compound & system & method & remark & smallest pseudocubic lattice constant [Å] & pseudocubic lattice parameter b$_{pc}$, with a$_{pc}$ ≤ b$_{pc}$ ≤ c$_{pc}$ [Å] & pseudocubic long-axis length [Å] \\
\hline
antipolar orthorhombic (Pbca) HfO2 with Sr on 3.12% of the cation sites and compensating vacancies on 1.56% of the O sites & clamped to the polar phase's (111) plane at -3% biaxial strain, in its own lowest orientation, one quasi-random Hf31SrO63 cell & r2SCAN+rVV10 & not checked against measurements & 4.950 & 5.025 & 5.174 \\